{"compound": "MgCd3Te4", "space_group": "I-42m", "method": "LDA", "formation energy [eV per atom]": -0.5}
{"compound": "LaGe2NbO8", "space_group": "I-4", "method": "PBEsol", "formation energy [eV per atom]": -2.3}